{"compound": "GeSi3", "space_group": "Amm2", "system": "neutral native Si interstitial (Si_i), biaxially strained by +0.75% in the (11-20) plane, supercell of 32 atoms, germanium-rich", "method": "PBE", "remark": "doubtful: it includes the strain energy of another functional's geometry", "E_form [eV]": 2.9}
{"compound": "Ga2TeSe", "space_group": "P3m1", "system": "sheet, 2 layers", "method": "r²SCAN", "remark": "doubtful", "electron affinity (EA) [eV]": 4.4}